* VReBr6 (space group Pnnm): r2SCAN+U+rVV10 density 5.29 g/cm³, energy above competing phases 14 meV/atom
* NaPS3 (space group P21/m): DFT (PBE) volume 25.4 Å³/atom
* Na4CuTeO6 (space group C2/m): r2SCAN meta-GGA density 4.42 g/cm³, cohesive energy 3.85 eV/atom
* BaMg$_{2}$F$_{6}$ (space group P4/mmm, #123): r2SCAN meta-GGA density 3.84 g/cm³, cohesive energy 5.11 eV/atom
* KEuSi$_{2}$O$_{6}$ (space group P4/mmm, #123): r2SCAN meta-GGA net moment 0.00 μB/atom
* Li2PtBi (space group F-43m): r2SCAN meta-GGA density 10.09 g/cm³, cohesive energy 3.34 eV/atom, states at Fermi level 0.30 per eV per atom
* BeB2C2 (space group Imm2): HSE06 hybrid DFT calculated least direct gap 1.61 eV
* KMoBr$_{4}$ (space group Cmcm, #63): r2SCAN+rVV10 net moment 0.00 μB/atom
* RbTaReO$_{6}$ (space group Imma, #74): r2SCAN+rVV10 net moment 0.11 μB/atom
* Os$_{2}$TiGa (space group Fm-3m, #225): r2SCAN meta-GGA volume 14.2 Å³/atom
* LuAuBi (space group Pnma, #62): r2SCAN meta-GGA net moment 0.00 μB/atom
* Ni$_{5}$O$_{8}$ (space group C2/m, #12): r2SCAN meta-GGA density 5.77 g/cm³, cohesive energy 4.56 eV/atom
* Hf9Mo3Re2 (space group P63/mmc): r2SCAN meta-GGA energy of formation -0.12 eV/atom
* FeI3 (space group C2/m): r2SCAN+rVV10 volume 34.7 Å³/atom
* KNiO$_{2}$ (space group C2/m, #12), gap: own, wavelength: 589, thickness: 500: r2SCAN+U with independent particles and r2SCAN+U's gap, where absorption reaches 1 per μm (remark: by direct transitions alone, 0.19 eV above the indirect gap) photon energy at which absorption reaches 1 per μm 1.18 eV
* Ag$_{2}$GeTe$_{3}$ (space group Cc, #9), gap: HSE06, wavelength: 589, thickness: 500: r2SCAN+rVV10 with independent particles and HSE06's gap, at long wavelengths long-wave refractive index by independent particles 3.87, long-wave birefringence by independent particles 0.318